DFT results

## gas-phase dissociative electron attachment e⁻ + Mo(PhEt)(CO)3 → Mo(CO)3⁻ + PhEt, PhEt: ethylbenzene
r2SCAN-D4//ωB97X-D3(BJ) results
remark: not checked against measurements
0 K thermochemical limit for the reaction: 1.27 eV

## gas-phase negative ion formation via e⁻ + IrI(CO)₃ → Ir(CO)₃⁻ + I
PBE0-D3(BJ)//ωB97X-D3(BJ) results
remark: not checked against measurements
0 K thermochemical limit for the reaction: 0.41 eV

## the gas-phase ion-pair formation e⁻ + SnCl3(NEt2) → SnCl2(NEt2)⁺ (as loosely held pieces) + Cl⁻ + e⁻
r2SCAN-D4//ωB97X-D3(BJ) results
remark: not checked against measurements
0 K thermochemical limit for the reaction: 5.83 eV

## gas-phase dissociative electron attachment e⁻ + V(OMe)2 → V(OMe) + OCH3⁻
PBE0-D3(BJ)//ωB97X-D3(BJ) results
remark: not checked against measurements
0 K thermochemical limit for the reaction: 3.23 eV

## the gas-phase dissociative electron attachment e⁻ + PtF → Pt⁻ + F
CCSD(T)//ωB97X-D3(BJ) results
remark: not checked against measurements
0 K thermochemical limit for the reaction: 1.33 eV

## the gas-phase dissociative electron attachment e⁻ + SiEt(NMe2) → Si(NMe2) + C2H5⁻
CCSD(T)//ωB97X-D3(BJ) results
remark: not checked against measurements
0 K thermochemical limit for the reaction: 3.11 eV

## the gas-phase dissociative electron attachment e⁻ + CoOCl → CoCl⁻ + O
r2SCAN-D4//ωB97X-D3(BJ) results
remark: not checked against measurements
0 K thermochemical limit for the reaction: 3.22 eV

## gas-phase dissociative electron attachment e⁻ + HMe-amd → Me-amd + H⁻, parent molecule: N,N'-dimethylacetamidine
B2GP-PLYP-D3(BJ)//ωB97X-D3(BJ) results
remark: not checked against measurements
0 K thermochemical limit for the reaction: 3.55 eV

## gas-phase ion-pair dissociation e⁻ + MoOCl₄ → MoOCl₃⁺ + Cl⁻ + e⁻
CCSD(T)//ωB97X-D3(BJ) results
remark: not checked against measurements; some of this molecule's thresholds have a large triples correction
0 K thermochemical limit for the reaction: 7.12 eV

## the gas-phase dissociative electron attachment e⁻ + SiF2(OSiMe3) → SiF2 + OSiMe3⁻
r2SCAN-D4//ωB97X-D3(BJ) results
remark: not checked against measurements
0 K thermochemical limit for the reaction: 1.08 eV

## gas-phase ion-pair formation e⁻ + Sn(O)Me → SnO⁻ + CH3⁺ + e⁻
CCSD(T)//ωB97X-D3(BJ) results
remark: not checked against measurements
0 K thermochemical limit for the reaction: 9.59 eV

## gas-phase ion-pair formation e⁻ + Mo(CO)5(CNMe) → Mo(CO)5⁺ + CNMe⁻ (as loosely held pieces) + e⁻, CNMe: methyl isocyanide
B2GP-PLYP-D3(BJ)//ωB97X-D3(BJ) results
remark: not checked against measurements
0 K thermochemical limit for the reaction: 10.59 eV